Simulation summary

With DFT-r2SCAN, we obtain for interstitial F at the full screw dislocation core in cubic Si in Fd-3m (Burgers vector 1/2⟨110⟩, line along ⟨110⟩, core structure: glide set, reconstructed with a double period, one defect per 15.4 Å of line) (remark: this method missed its lab check) a defect–dislocation interaction energy, attraction counted as positive, Fermi energy 0.21 eV above the valence band edge of 1.28 eV and a defect–dislocation interaction energy, attraction counted as positive, Fermi energy 0.57 eV above the valence band edge of 1.46 eV.